Computed values

ThTeS in Pnma, no. 62 was studied in r²SCAN+rVV10, where its EFG Vzz (Th) equals -6.30 ×10²¹ V/m², its asymmetry parameter of the electric field gradient at Th equals 0.63, its Th quadrupolar coupling magnitude equals 474 MHz, its maximum thorium nuclear quadrupole resonance (NQR) frequency equals 133 MHz, its EFG Vzz (Te) equals -8.46 ×10²¹ V/m² and its asymmetry parameter of the electric field gradient at Te equals 0.16.

BaCrSbO₆ in P312, no. 149 was studied in r²SCAN+U, where its EFG Vzz (O) equals 5.66 ×10²¹ V/m², its asymmetry parameter of the electric field gradient at O equals 0.61, its O quadrupolar coupling magnitude equals 3.50 MHz and its maximum oxygen nuclear quadrupole resonance (NQR) frequency equals 0.988 MHz.

MoCr₂C in Cmcm, no. 63 was studied in r²SCAN, where its EFG Vzz (Mo) equals -4.58 ×10²¹ V/m², its asymmetry parameter of the electric field gradient at Mo equals 0.90, its Mo quadrupolar coupling magnitude equals 2.44 MHz, its maximum molybdenum nuclear quadrupole resonance (NQR) frequency equals 0.656 MHz, its EFG Vzz (Cr) equals -1.64 ×10²¹ V/m² and its asymmetry parameter of the electric field gradient at Cr equals 0.44.

LaY2Ru2 in P4/mbm was studied in r²SCAN, where its EFG Vzz (La) equals 12.8 ×10²¹ V/m², its asymmetry parameter of the electric field gradient at La equals 0.00, its La quadrupolar coupling magnitude equals 63.8 MHz, its maximum lanthanum nuclear quadrupole resonance (NQR) frequency equals 13.7 MHz, its EFG Vzz (Y) equals 2.49 ×10²¹ V/m² and its asymmetry parameter of the electric field gradient at Y equals 0.14.

Rb₃Nb₆SBr₁₇ in C2/c, no. 15 was studied in r²SCAN+rVV10, where its EFG Vzz (S) equals -1.12 ×10²¹ V/m², its asymmetry parameter of the electric field gradient at S equals 0.00, its S quadrupolar coupling magnitude equals 1.88 MHz and its maximum sulfur nuclear quadrupole resonance (NQR) frequency equals 0.939 MHz.

Within r²SCAN, ZrOsGe in P-62m is found to have an EFG Vzz (Zr) of -3.49 ×10²¹ V/m², an asymmetry parameter of the electric field gradient at Zr of 0.34, a Zr quadrupolar coupling magnitude of 14.9 MHz and a maximum zirconium nuclear quadrupole resonance (NQR) frequency of 4.36 MHz.

Fr₂MgSn in Cmcm, no. 63 was studied in r²SCAN, where its EFG Vzz (Sn) equals -3.46 ×10²¹ V/m² and its asymmetry parameter of the electric field gradient at Sn equals 0.91.

Within r²SCAN, LaRuRhGa₂ in I4̄m2, no. 119 is found to have an EFG Vzz (La) of -15.2 ×10²¹ V/m², an asymmetry parameter of the electric field gradient at La of 0.00, a La quadrupolar coupling magnitude of 75.9 MHz, a maximum lanthanum nuclear quadrupole resonance (NQR) frequency of 16.3 MHz, an EFG Vzz (Ru) of 7.28 ×10²¹ V/m² and an asymmetry parameter of the electric field gradient at Ru of 0.00.